First-principles data

SnGe in P63mc (-1.2% biaxial strain in the (11-20) plane) was studied in DFT (LDA) (remark: without LO-TO splitting), where its highest phonon wavenumber at q = 0 (without LO–TO splitting) equals 247 cm^-1.

B2 RuAl in Pm3̄m, no. 221 was studied in DFT-PBE (remark: without LO-TO splitting), where its highest phonon wavenumber at q = 0 (without LO–TO splitting) equals 305 cm^-1.